First-principles data

- AlOs (No. 221), F at an interstitial site (F_i), most stable position, F coordination: 2 Al + 2 Os: r²SCAN d_min(F-Al) 1.94 Å, d_min(F-Os) 2.13 Å, distance from F to the nearest ideal Os lattice site 1.57 Å
- gas-phase electron-impact dissociative ionization SiClBrI + e⁻ → I⁺ + SiClBr + 2e⁻: B2GP-PLYP-D3(BJ)//ωB97X-D3(BJ) (remark: not checked against measurements) minimum energy thermochemically required for the reaction at 0 K 11.75 eV